Computed values

MgCuP in P-62m | HSE (remark: doubtful: it includes the strain energy of another functional's geometry) | energy of formation -0.52 eV per atom
HfSe₂ in Pca2₁ | SevenNet-l3i5+D3(BJ) (machine-learned potential) | energy of formation -1.22 eV per atom
Co₅RuGe₂Si in Amm2 | r²SCAN | energy of formation -0.08 eV per atom
La₃BiO₃ in C2/m | r2SCAN+D3(BJ)-ATM | energy of formation -3.05 eV per atom
Zn₂SiO₄-V in Imma | SevenNet-l3i5+D3(BJ) (machine-learned potential) | energy of formation -1.99 eV per atom [experiment: Zn2SiO4 (R-3): formation enthalpy -1636.7 kJ/mol, or -2.4233 eV/atom (298 K)]
NbRhNi in Amm2 | HSE | energy of formation -0.43 eV per atom
La3RhO7 in Cmcm | DFT-LDA (remark: doubtful: it includes the strain energy of another functional's geometry) | energy of formation -2.97 eV per atom
TiPt₂Al in P4/mmm | GGA-PBEsol | energy of formation -0.98 eV per atom
Ta₂Mo₃ in R-3m | HSE (remark: doubtful: it includes the strain energy of another functional's geometry) | energy of formation -0.21 eV per atom
Hf₄NO in P2₁/c | SevenNet-0 (machine-learned potential) | energy of formation -1.45 eV per atom
Sc₃Au₂Ga₄ in C2/m | GGA-PBEsol | energy of formation -0.73 eV per atom
Ba₂Ag₃PdZn₄ in C222 | r²SCAN | energy of formation -0.28 eV per atom
TiV₂Ir in F-43m | GGA-PBEsol | energy of formation -0.50 eV per atom
Sc₄BiTe₃ in Cmmm | AM05 (remark: doubtful: it includes the strain energy of another functional's geometry) | energy of formation -1.01 eV per atom
AgIn₄AlTe₈ in P-42m | LAK | energy of formation -0.48 eV per atom
BaPbCu4O4 in I-4m2 | GGA-PBEsol | energy of formation -1.03 eV per atom
Ti₃MoIr in Cmcm | MS0 (remark: doubtful: it includes the strain energy of another functional's geometry) | energy of formation -0.56 eV per atom
Hf5N4 in I4/m | BEEF-vdW (remark: doubtful: it includes the strain energy of another functional's geometry) | energy of formation -1.51 eV per atom
WMo2Se3Te3 in Cm | PET-OMat-S+D3(BJ) (machine-learned potential) | energy of formation -0.41 eV per atom
Co₇Pt₃ in C2/m | r²SCAN | energy of formation -0.10 eV per atom
Sc₃Ru₂IrAl₃ in P-62m | GGA-PBEsol | energy of formation -0.67 eV per atom
BiIn₂SbTe₆ in Pm | r2SCAN+D3(BJ) | energy of formation -0.29 eV per atom
AuInBi in R-3m | r²SCAN (remark: doubtful: it includes the strain energy of another functional's geometry) | energy of formation -0.15 eV per atom
Ag₃Cu₃Pt in Cmcm | r²SCAN | energy of formation -0.03 eV per atom